Crystal & Symmetry & Theory & Result \\
\hline
CrRuB8 & Fdd2 & DFT-r2SCAN & modulus of rigidity (G) 214 GPa; Young's modulus 511 GPa \\
BeGeB₂P₄ & I4̄, No. 82 & evGW0 from r²SCAN & evGW0 direct band gap 2.05 eV \\